MACE-MPA-0 (machine-learned potential) predicts that MgNbCo4Ga2 intermetallic (space group P4/mmm, tetragonal) has a lowest zone-center optical phonon frequency (negative if imaginary) of 124.0 cm⁻¹.

PET-MAD-S 1.6 (machine-learned potential) gives the tantalum vanadium boride Ta4VB6 (space group Cmmm, orthorhombic) a lowest zone-center optical phonon frequency (negative if imaginary) of 103.6 cm⁻¹.

PBEsol gives half-Heusler IrNbGe a lowest zone-center optical phonon frequency (negative if imaginary) of 200.1 cm⁻¹ and an optical anisotropy Δn (ne − no) of 0.000.

MACE-MPA-0 (machine-learned potential) predicts that Mg2HgSnSe4 (space group Pmm2) has a lowest zone-center optical phonon frequency (negative if imaginary) of 15.68 cm⁻¹.

PET-OMat-S (machine-learned potential) predicts that the niobium aluminum carbide Nb5AlC2 (space group P-6m2, hexagonal) has a lowest zone-center optical phonon frequency (negative if imaginary) of -46.33 cm⁻¹.

MEAM (force field) gives Mn5Fe intermetallic (space group Cm, monoclinic) a lowest zone-center optical phonon frequency (negative if imaginary) of 96.57 cm⁻¹.

MACE-MPA-0 (machine-learned potential) gives PtCoCu2Al6 intermetallic (space group P3m1, trigonal) a lowest zone-center optical phonon frequency (negative if imaginary) of 80.24 cm⁻¹.

rVV10 predicts that urea phase IV (CH4N2O) (remark: doubtful) has a lowest zone-center optical phonon frequency (negative if imaginary) of 107.8 cm⁻¹.

PBEsol predicts that the sodium lithium nickel hydride Na2LiNiH6 (space group Fm-3m, cubic) has a lowest zone-center optical phonon frequency (negative if imaginary) of 174.2 cm⁻¹.

PET-OMat-S (machine-learned potential) gives the calcium plutonium oxide CaPuO4 (space group R-3m, rhombohedral) a lowest zone-center optical phonon frequency (negative if imaginary) of 161.0 cm⁻¹.

HSE06 predicts that Ba6MgAu intermetallic (space group I4/mmm, tetragonal) has a lowest zone-center optical phonon frequency (negative if imaginary) of 25.77 cm⁻¹.

HSE06 gives the copper sulfide Cu5S (space group C2/m, monoclinic) (remark: doubtful: it relaxed to a cell whose proportions differ from the given one's by over 8%) a lowest zone-center optical phonon frequency (negative if imaginary) of -116.0 cm⁻¹.

PBEsol predicts that the copper bismuth oxide CuBiO2 (space group P2_1/m, monoclinic) (under biaxial strain of -1.5% in the (001) plane) has a lowest zone-center optical phonon frequency (negative if imaginary) of 68.03 cm⁻¹.

SevenNet-0 (machine-learned potential) predicts that ZrTeF2 (space group Pmmn) has a lowest zone-center optical phonon frequency (negative if imaginary) of -52.57 cm⁻¹.

PBEsol predicts that Cs3RbOI2 (space group Immm) has a lowest zone-center optical phonon frequency (negative if imaginary) of 28.41 cm⁻¹.

PBEsol gives the calcium tin antimonide CaSnSb2 (space group I-42d, tetragonal) a lowest zone-center optical phonon frequency (negative if imaginary) of 30.55 cm⁻¹.

PET-OMAD-S (machine-learned potential) gives the thallium indium selenide TlInSe (space group C2/m, monoclinic) a lowest zone-center optical phonon frequency (negative if imaginary) of 32.17 cm⁻¹.

SevenNet-0 (machine-learned potential) predicts that TaTiPt10 intermetallic (space group Pmmm, orthorhombic) has a lowest zone-center optical phonon frequency (negative if imaginary) of 20.40 cm⁻¹.

PBEsol predicts that LuSF (space group R-3m, rhombohedral) (+3.38% shear, axes [0001] and [11-20]) has a lowest zone-center optical phonon frequency (negative if imaginary) of 42.01 cm⁻¹, a mean electronic dielectric constant ε∞ of 5.204 and a n_avg (long-wavelength limit, mean over directions) of 2.281.

HSE06 gives the lanthanum platinum arsenide LaPtAs (space group I4_1md, tetragonal) a lowest zone-center optical phonon frequency (negative if imaginary) of 45.23 cm⁻¹.

SevenNet-l3i5 (machine-learned potential) predicts that BaCuPS4 (space group I-4) has a lowest zone-center optical phonon frequency (negative if imaginary) of 32.60 cm⁻¹.

PBEsol gives wolframite TaInO4 (space group P2/c, monoclinic) (-2% uniaxial deformation along [100]) a lowest zone-center optical phonon frequency (negative if imaginary) of 105.8 cm⁻¹, a mean electronic dielectric constant ε∞ of 4.934 and a n_avg (long-wavelength limit, mean over directions) of 2.221.

PET-OMat-S (machine-learned potential) gives Ti8NiZn3 intermetallic (space group P4/mmm, tetragonal) a lowest zone-center optical phonon frequency (negative if imaginary) of 61.16 cm⁻¹.

r2SCAN gives Mn2Ni3Au3 intermetallic (space group Pmmm, orthorhombic) a lowest zone-center optical phonon frequency (negative if imaginary) of 76.82 cm⁻¹.

MEAM (force field) predicts that hcp Ni (space group P63/mmc) (-1% biaxial strain in the (10-10) plane) has a lowest zone-center optical phonon frequency (negative if imaginary) of 163.6 cm⁻¹.

PET-OMat-S (machine-learned potential) gives the calcium iron carbide CaFeC (space group P4/nmm, tetragonal) a lowest zone-center optical phonon frequency (negative if imaginary) of 117.0 cm⁻¹.

PBEsol gives the calcium indium antimonide CaIn2Sb (space group P4/mmm, tetragonal) a lowest zone-center optical phonon frequency (negative if imaginary) of -44.09 cm⁻¹.

MACE-MPA-0 (machine-learned potential) gives ordered Hf3.5Zr0.5CN (space group Pmm2, orthorhombic) a lowest zone-center optical phonon frequency (negative if imaginary) of 26.44 cm⁻¹.

SG4 predicts that NbRuCu intermetallic (space group I4mm, tetragonal) has a lowest zone-center optical phonon frequency (negative if imaginary) of 174.1 cm⁻¹.

PET-OMat-S (machine-learned potential) gives HgCd2Se2Te (space group Cm, monoclinic) a lowest zone-center optical phonon frequency (negative if imaginary) of 25.11 cm⁻¹.

MACE-MPA-0 (machine-learned potential) predicts that the nickel indium tin antimonide Ni4InSn2Sb (space group I4/mmm, tetragonal) has a lowest zone-center optical phonon frequency (negative if imaginary) of -99.48 cm⁻¹.

r2SCAN gives HfSiO4 (space group F-43m, cubic) (+2.4% uniaxial deformation along [110]) a lowest zone-center optical phonon frequency (negative if imaginary) of 42.21 cm⁻¹, a mean electronic dielectric constant ε∞ of 2.158 and a n_avg (long-wavelength limit, mean over directions) of 1.469. In experiments on unstrained HfSiO4 (phase not stated), the electronic permittivity is 3.8.